Simulation summary

- orthorhombic Na2SrCl4 (space group #63): r²SCAN+rVV10 shortest Na–Cl distance 2.70 Å, shortest Sr–Cl distance 2.87 Å
- orthorhombic Ag7Au3In2 (space group #65): DFT (r2SCAN) shortest Au–In distance 2.82 Å, Ag–Ag nearest-neighbor distance 2.84 Å, shortest Ag–Au distance 2.84 Å
- monoclinic PbGaTaO5 (space group #15): DFT (r2SCAN) shortest Ga–O distance 1.84 Å, shortest Ta–O distance 1.96 Å, shortest Pb–O distance 2.47 Å
- orthorhombic Nb2Rh3Pt3 (space group #47): DFT (r2SCAN) shortest Nb–Rh distance 2.72 Å, shortest Rh–Pt distance 2.74 Å, Pt–Pt nearest-neighbor distance 2.76 Å
- rhombohedral Na2TlHoBr6 (space group #146): r²SCAN+rVV10 shortest Ho–Br distance 2.78 Å, shortest Na–Br distance 2.88 Å, shortest Tl–Br distance 3.18 Å
- orthorhombic La2Mg4PdPt (space group #38): DFT (r2SCAN) shortest Mg–Pt distance 2.80 Å, shortest Mg–Pd distance 2.81 Å, shortest La–Pd distance 2.95 Å, shortest La–Pt distance 2.99 Å
- tetragonal SrRhZn3 (space group #129): DFT (r2SCAN) shortest Rh–Zn distance 2.45 Å, shortest Sr–Zn distance 3.32 Å
- orthorhombic La2IrPdSi4 (space group #38): DFT (r2SCAN) shortest Ir–Si distance 2.38 Å, shortest Pd–Si distance 2.44 Å, shortest La–Si distance 3.21 Å
- monoclinic Fe2Ni5Rh5 (space group #12): DFT (r2SCAN) shortest Fe–Rh distance 2.54 Å, shortest Fe–Ni distance 2.55 Å, Ni–Ni nearest-neighbor distance 2.56 Å, Rh–Rh nearest-neighbor distance 2.58 Å
- monoclinic Sr3Ag2Sn4 (space group #12): DFT (r2SCAN) shortest Ag–Sn distance 2.78 Å, shortest Sr–Ag distance 3.37 Å, shortest Sr–Sn distance 3.42 Å
- monoclinic Rb2Sr2NpO6 (space group #12): r²SCAN+U shortest Np–O distance 2.08 Å, shortest Sr–O distance 2.49 Å, shortest Rb–O distance 2.88 Å
- tetragonal Cs2NpI5Br (space group #107): r²SCAN+rVV10 shortest Np–Br distance 2.74 Å, shortest Np–I distance 2.98 Å, shortest Cs–I distance 4.11 Å
- rhombohedral K4MnNp3Te8 (space group #166): r²SCAN+rVV10 shortest Mn–Te distance 3.01 Å, shortest Np–Te distance 3.12 Å, shortest K–Te distance 3.46 Å
- monoclinic AuTeSe4 (space group #12): r²SCAN+rVV10 Se–Se nearest-neighbor distance 2.41 Å, shortest Au–Se distance 2.60 Å, shortest Te–Se distance 2.82 Å
- monoclinic AgCu2CoF8 (space group #5): r²SCAN+U+rVV10 shortest Cu–F distance 1.87 Å, shortest Co–F distance 2.01 Å, shortest Ag–F distance 2.05 Å
- hexagonal PtIn6Ge2 (space group #189): DFT (r2SCAN) shortest In–Ge distance 2.82 Å, shortest Pt–In distance 2.84 Å